Calculated properties

PET-OMAD-S (machine-learned potential) run on tetragonal Hf3GeO8 [No. 115] finished: volume = 11 Å³/atom
DFT-PBEsol run on trigonal strontium hafnium titanium oxide Sr3HfTi2O9 [No. 164], ε_biax = +3% in the (0001) plane finished: volume = 13 Å³/atom
optB88-vdW run on cubic vanadium aluminum telluride V4AlTe8 [No. 216] (remark: doubtful: so small a gap may close between the k-points) finished: calculated band gap = 0.0 eV
PET-OMat-S (machine-learned potential) run on orthorhombic Pd-Cu compound Pd3Cu [No. 47] finished: formation energy = -0.1 eV/atom
DFT (LDA) run on rhombohedral copper gallium tin oxide CuGaSn2O6 [No. 146] (remark: doubtful) finished: density of states within about 0.2 eV of the Fermi level = 0.185 states/eV per atom
DFT-PBEsol run on Ga2PAs [Pmn21], +2% biaxial strain in the (001) plane finished: mean electron effective mass = 0.06 m_e
DFT-PBE run on tetragonal ordered AlP0.8As0.2 [No. 82] (remark: doubtful) finished: mean electron effective mass = 0.32 m_e
DFT (r2SCAN) run on monoclinic Au-Cu-Sn-Bi compound AuCu5Sn4Bi2 [No. 8], ε_biax = -2.25% in the (001) plane (remark: doubtful) finished: energy relative to the unstrained cell = 10.63 meV/atom